First-principles data

With hybrid DFT (HSE06), we obtain for KYSiSe3S (space group P21) a ΔE_mix vs. P21 KYSiS4 and P21 KYSiSe4 of -0.660 meV per atom.